DFT results

MACE-MPA-0 (machine-learned potential) gives monoclinic As1 Ga4 P1 Sb2 in Cm, No. 8 (remark: without LO-TO splitting) a maximum zone-center phonon frequency (no LO-TO splitting) of 329 cm-1.
SevenNet-0 (machine-learned potential) gives CuSbSe2 in R3m a volume of 27.1 Å³/atom.